Computed values

r²SCAN+rVV10//rev-vdW-DF2 run on CHC adsorbed on Ir(111) with an C precoverage of 3.9 nm⁻², simulation cell of 1.03 nm² in the surface plane (remark: the same calculation in rev-vdW-DF2 missed its lab check on clean surfaces; the layer rearranges into a higher form than its reference, and a lower one may exist; the search may have missed a lower arrangement of the layer) finished: formation energy (against CH4(g) and H2(g)) = 3.34 eV, change in adsorption energy from the clean surface (positive if weaker) = 0.73 eV
r²SCAN on r²SCAN+rVV10 geometries run on a-TeO₂, reaction Te-O + HF → Te-F + H-O of one molecule with one Te-O bond, at the bond with the lowest-energy activated complex found (remark: barely checked against measurements; a learned potential made the glass; probably about 0.2 eV too low, to judge by coupled cluster on molecules; the molecule may have easier ways to react) finished: activation barrier (from the molecule's lowest state beside the bond) = 0.56 eV
r²SCAN+rVV10 run on F-terminated Ge(100)-(2×1), one F per dimer atom, etch step (*Ge)2GeF2 + Cl(g) → (*Ge)GeClF2 + *Ge• (Cl• breaking the Ge-Ge back bond; once the site has reacted with 1 F2), lateral cell area of 1.28 nm² (remark: its electronic state is in doubt) finished: length of the new Ge-Cl bond in the product = 2.12 Å
r²SCAN run on In-doped antipolar orthorhombic Pbca HfO₂ with 6.25% In on the cation sites and 1.56% charge-compensating O vacancies on the O sites, in-plane cell vectors of the polar phase's (111) plane scaled by +2% biaxial strain, own orientation of lowest energy, one special quasi-random Hf₃₀In₂O₆₃ cell (remark: not checked against measurements) finished: shortest edge of the pseudocubic cell = 5.076 Å, middle edge of the pseudocubic cell = 5.098 Å, longest edge of the pseudocubic cell = 5.279 Å
r²SCAN-D4//ωB97X-D3(BJ) run on the product complex of the gas-phase ligand exchange Hf(N(CH3)2)4 + AlCl3 → Hf(N(CH3)2)3Cl + Al(N(CH3)2)Cl2, singlet (remark: not checked against measurements) finished: enthalpy at 298 K relative to the separated reactants = -258.6 kJ/mol
LAK on r²SCAN geometries run on amorphous oxide of Ga and Zn in the atomic ratio 5:1, O atom (bonded to 3 Ga at 1.82 to 1.90 Å), defect-free quenched configuration #6 (remark: such values missed their lab check; a learned potential made the glass) finished: quadrupole coupling C_Q of ¹⁷O = 4.68 MHz
r²SCAN+rVV10 run on a shorted capacitor of wurtzite Ga0.67Sc0.33N (0001) between W(110) electrodes, 8 cation planes thick, ordered alloy with zigzag chains of the rarer cation, bcc W strained to fit the film, single domain, at the interface that the polarization points toward (remark: not checked against measurements; an interface reacted) finished: areal density of contacts from the film's Sc to the electrode's W = 16.4 per nm², shortest length of contacts from the film's Sc to the electrode's W = 2.80 Å, mean length of contacts from the film's Sc to the electrode's W = 3.51 Å
DD-PBE0 on HSE06 geometries run on GaN, molybdenum at an interstitial site (Moᵢ), charge +3, spin 3/2, about Cs symmetry, nucleus: Ga with 4 N at 1.82 to 2.21 Å, 1 Mo at 2.48 Å and 1 Ga at 2.62 Å, 2.48 Å from the atom with the most spin (remark: the isotropic part lacks core polarization) finished: isotropic ⁶⁹Ga hyperfine coupling a = -17.5 MHz, axial ⁶⁹Ga hyperfine coupling b (A∥ = a + 2b) = 4.62 MHz
rev-vdW-DF2//r²SCAN+rVV10 run on clean (110) surface of InP, neutral Al atom on In's site, 1.47 nm² slab cell (remark: r2SCAN+rVV10 missed its lab check) finished: segregation energy from the sixth atomic layer to the top atomic layer (negative if favourable) = 0.33 eV, segregation energy from the sixth atomic layer to the second atomic layer (negative if favourable) = 0.00 eV, segregation energy from the sixth atomic layer to the third atomic layer (negative if favourable) = -0.01 eV, segregation energy from the sixth atomic layer to the fourth atomic layer (negative if favourable) = -0.01 eV
ωB97M-V//ωB97X-D3(BJ) run on gas-phase dissociative ionization e⁻ + CoCp(NMe3) → CoCp⁺ + NMe3 + 2 e⁻ (remark: not checked against measurements) finished: thermochemical threshold energy at 0 K = 8.10 eV
DD-PBE0 on HSE06 geometries run on α-Al2O3 in R-3c, C on Al's site next to Ge on Al's site, charge -1, spin 1/2, about C3 symmetry, nucleus: Al with 6 O at 1.89 to 1.94 Å, 2.95 Å from the atom with the most spin (remark: this charge is never the stable one; the isotropic part lacks core polarization) finished: isotropic ²⁷Al hyperfine coupling a = -12.0 MHz, axial ²⁷Al hyperfine coupling b (A∥ = a + 2b) = 1.16 MHz
BEEF-vdW on rescaled rev-vdW-DF2 geometries run on atomic N adsorbate on the Al-terminated Al₃Ti (110) facet, most favorable site, 1.4 N atoms nm⁻² (remark: the same calculation in rev-vdW-DF2 missed its lab check on pure metals) finished: adsorption energy (N taken from gaseous NH3 minus 3/2 H2, negative if exothermic) = -0.40 eV